DFT results

| Crystal | Case | Functional | Remark | Result |
|---|---|---|---|---|
| shorted MIM capacitor with a wurtzite AlN(0001) dielectric and Pt(111) electrodes | 8 cation planes thick, fcc Pt strained to fit the film, abrupt single-domain model, with 1/3 N removed for each outermost cation at its top interface, polarized toward the top interface, at the interface that the polarization points toward | r²SCAN+rVV10 | not checked against measurements; an electrode reconstructed | distance from the film's outermost cations to the electrode's first plane 2.06 Å; buckling of the electrode's first plane 1.21 Å; Bader charge of the nearer half of the electrode -13.35 e/nm²; mean Bader charge of the film's outermost N -2.44 e; greatest height of the film's N beyond its outermost cations -0.88 Å |
| short-circuited Ru(0001)/Pca2_1-HfO₂(111)/Ru(0001) heterostructure | 6 cation planes thick, hcp Ru strained to fit the film, abrupt single-domain model, polarization counted from cubic fluorite, with 1 O removed for each outermost cation at its top interface, polarized away from the top interface, at the interface that the polarization points away from | r²SCAN+rVV10 | not checked against measurements | distance from the film's outermost cations to the electrode's first plane 2.36 Å; buckling of the electrode's first plane 0.19 Å; Bader charge of the nearer half of the electrode -5.36 e/nm² |
| a shorted capacitor of polar (Pca21) ZrO2 (001) between N-ended TiN(111) electrodes | 8 cation planes thick, rock-salt TiN strained to fit the film, abrupt single-domain model, polarization counted from cubic fluorite, at the interface that the polarization points toward | r²SCAN+rVV10 | not checked against measurements; an electrode reconstructed; the film reconstructed here | distance from the film's outermost cations to the electrode's first plane 2.12 Å; buckling of the electrode's first plane 0.12 Å; Bader charge of the nearer half of the electrode -3.53 e/nm²; mean Bader charge of the film's outermost O -1.26 e; greatest height of the film's O beyond its outermost cations 0.49 Å |
| shorted capacitor of polar (Pca21) Hf0.5Zr0.5O2 (001) on Ti-ended TiN(111) and under Al(111) | 8 cation planes thick, ordered alloy, rock-salt TiN and fcc Al strained to fit the film, abrupt single-domain model, polarization counted from cubic fluorite, polarized away from the top interface, at the interface that the polarization points away from | r²SCAN+rVV10 | not checked against measurements; the top electrode is strained by up to 6.9%; an electrode reconstructed; the film became distorted at an interface | distance from the film's outermost cations to the electrode's first plane 3.05 Å; buckling of the electrode's first plane 0.22 Å; Bader charge of the nearer half of the electrode 3.63 e/nm²; mean Bader charge of the film's outermost O -1.46 e; greatest height of the film's O beyond its outermost cations 1.20 Å |